{"compound": "Pr6RuBr10", "space_group": "P-1", "method": "r2SCAN+rVV10", "shear modulus [GPa]": 9.9, "Young's modulus [GPa]": 25.3, "Poisson ratio": 0.27, "density [g/cm³]": 4.99, "hydrostatic bulk modulus [GPa]": 17.5, "universal anisotropy index": 2.7}
{"compound": "ordered Mg₀.₅Hg₀.₅SnAs₂", "space_group": "I-4", "method": "r2SCAN+rVV10", "shear modulus [GPa]": 24.6, "Young's modulus [GPa]": 64.4, "Poisson ratio": 0.31, "density [g/cm³]": 5.71, "hydrostatic bulk modulus [GPa]": 56.4, "universal anisotropy index": 0.80}
{"compound": "ytterbium diiodide", "space_group": "P-3m1", "expt.": "density = 5.8 g/cm³ (hexagonal)", "method": "r2SCAN+rVV10", "shear modulus [GPa]": 9.1, "Young's modulus [GPa]": 22.8, "Poisson ratio": 0.25, "density [g/cm³]": 6.05, "hydrostatic bulk modulus [GPa]": 14.6, "universal anisotropy index": 1.2}
{"compound": "Nb₄O₆Sr", "space_group": "P4/mmm", "method": "r²SCAN", "shear modulus [GPa]": 114, "Young's modulus [GPa]": 288, "Poisson ratio": 0.26, "density [g/cm³]": 6.54, "hydrostatic bulk modulus [GPa]": 200, "universal anisotropy index": 0.53}
{"compound": "Ge₄TaV", "space_group": "C2/m", "method": "r²SCAN", "shear modulus [GPa]": 122, "Young's modulus [GPa]": 289, "Poisson ratio": 0.18, "density [g/cm³]": 9.43, "hydrostatic bulk modulus [GPa]": 153, "universal anisotropy index": 0.77}
{"compound": "La₂Pd₉Y", "space_group": "P4/mmm", "method": "r²SCAN", "shear modulus [GPa]": 50.0, "Young's modulus [GPa]": 132, "Poisson ratio": 0.32, "density [g/cm³]": 10.1, "hydrostatic bulk modulus [GPa]": 124, "universal anisotropy index": 0.08}
{"compound": "lanthanum orthotantalate", "space_group": "C2/c", "method": "r²SCAN", "shear modulus [GPa]": 59.8, "Young's modulus [GPa]": 157, "Poisson ratio": 0.31, "density [g/cm³]": 7.69, "hydrostatic bulk modulus [GPa]": 133, "universal anisotropy index": 0.47}
{"compound": "Y3In3TiS8", "space_group": "R-3m", "method": "r2SCAN+rVV10", "shear modulus [GPa]": 28.6, "Young's modulus [GPa]": 69.6, "Poisson ratio": 0.22, "density [g/cm³]": 4.04, "hydrostatic bulk modulus [GPa]": 40.2, "universal anisotropy index": 0.56}
{"compound": "potassium bromoplatinite", "space_group": "P4/mmm", "method": "r2SCAN+rVV10", "shear modulus [GPa]": 8.7, "Young's modulus [GPa]": 22.0, "Poisson ratio": 0.26, "density [g/cm³]": 4.33, "hydrostatic bulk modulus [GPa]": 15.1, "universal anisotropy index": 0.48}
{"compound": "LaSTeY", "space_group": "R3m", "method": "r2SCAN+rVV10", "shear modulus [GPa]": 42.6, "Young's modulus [GPa]": 108, "Poisson ratio": 0.26, "density [g/cm³]": 5.95, "hydrostatic bulk modulus [GPa]": 74.9, "universal anisotropy index": 0.57}
{"compound": "2H-LiNbS2", "space_group": "P63/mmc", "method": "r²SCAN", "shear modulus [GPa]": 61.5, "Young's modulus [GPa]": 149, "Poisson ratio": 0.21, "density [g/cm³]": 4.29, "hydrostatic bulk modulus [GPa]": 84.5, "universal anisotropy index": 0.27}
{"compound": "BaCa₂", "space_group": "Immm", "method": "r²SCAN", "shear modulus [GPa]": 6.8, "Young's modulus [GPa]": 17.4, "Poisson ratio": 0.28, "density [g/cm³]": 2.40, "hydrostatic bulk modulus [GPa]": 13.0, "universal anisotropy index": 4.3}
{"compound": "AsCaGeRu₂", "space_group": "I4mm", "method": "r²SCAN", "shear modulus [GPa]": 61.5, "Young's modulus [GPa]": 156, "Poisson ratio": 0.27, "density [g/cm³]": 7.20, "hydrostatic bulk modulus [GPa]": 112, "universal anisotropy index": 0.38}
{"compound": "InMoZr₆", "space_group": "R-3", "method": "r²SCAN", "shear modulus [GPa]": 43.1, "Young's modulus [GPa]": 113, "Poisson ratio": 0.31, "density [g/cm³]": 7.17, "hydrostatic bulk modulus [GPa]": 97.2, "universal anisotropy index": 0.08}
{"compound": "AgCu₃", "space_group": "P4/mmm", "method": "r²SCAN", "shear modulus [GPa]": 38.9, "Young's modulus [GPa]": 107, "Poisson ratio": 0.37, "density [g/cm³]": 9.58, "hydrostatic bulk modulus [GPa]": 141, "universal anisotropy index": 4.1}
{"compound": "silicon monotelluride", "space_group": "C2", "method": "r2SCAN+rVV10", "shear modulus [GPa]": 7.6, "Young's modulus [GPa]": 20.4, "Poisson ratio": 0.34, "density [g/cm³]": 4.19, "hydrostatic bulk modulus [GPa]": 19.1, "universal anisotropy index": 15}
{"compound": "O₆Pb₂SbTm", "space_group": "C2/c", "method": "r²SCAN", "shear modulus [GPa]": 65.9, "Young's modulus [GPa]": 169, "Poisson ratio": 0.28, "density [g/cm³]": 9.41, "hydrostatic bulk modulus [GPa]": 126, "universal anisotropy index": 0.28}
{"compound": "AgCuRh", "space_group": "P4/nmm", "method": "r²SCAN", "shear modulus [GPa]": 60.4, "Young's modulus [GPa]": 161, "Poisson ratio": 0.33, "density [g/cm³]": 10.7, "hydrostatic bulk modulus [GPa]": 158, "universal anisotropy index": 0.59}
{"compound": "V4O7", "space_group": "P-1", "method": "r2SCAN+U", "shear modulus [GPa]": 92.4, "Young's modulus [GPa]": 243, "Poisson ratio": 0.31, "density [g/cm³]": 4.69, "hydrostatic bulk modulus [GPa]": 216, "universal anisotropy index": 0.27}
{"compound": "Ge₂Hf₂TaV", "space_group": "Immm", "method": "r²SCAN", "shear modulus [GPa]": 84.7, "Young's modulus [GPa]": 217, "Poisson ratio": 0.28, "density [g/cm³]": 11.8, "hydrostatic bulk modulus [GPa]": 165, "universal anisotropy index": 1.9}
{"compound": "Se₈Ta₃V", "space_group": "R-3m", "method": "r2SCAN+rVV10", "shear modulus [GPa]": 21.7, "Young's modulus [GPa]": 54.3, "Poisson ratio": 0.25, "density [g/cm³]": 7.50, "hydrostatic bulk modulus [GPa]": 32.8, "universal anisotropy index": 5.3}
{"compound": "AuSc₆Se₅", "space_group": "C2/m", "method": "r²SCAN", "shear modulus [GPa]": 48.9, "Young's modulus [GPa]": 122, "Poisson ratio": 0.24, "density [g/cm³]": 5.75, "hydrostatic bulk modulus [GPa]": 78.9, "universal anisotropy index": 0.66}
{"compound": "BiSe₄Sr₃", "space_group": "I4/mmm", "method": "r2SCAN+rVV10", "shear modulus [GPa]": 24.1, "Young's modulus [GPa]": 62.4, "Poisson ratio": 0.29, "density [g/cm³]": 5.45, "hydrostatic bulk modulus [GPa]": 50.3, "universal anisotropy index": 2.3}
{"compound": "SrTi(AsO4)2", "space_group": "C2/m", "method": "r²SCAN", "shear modulus [GPa]": 44.5, "Young's modulus [GPa]": 108, "Poisson ratio": 0.22, "density [g/cm³]": 4.13, "hydrostatic bulk modulus [GPa]": 54.2, "universal anisotropy index": 1.0}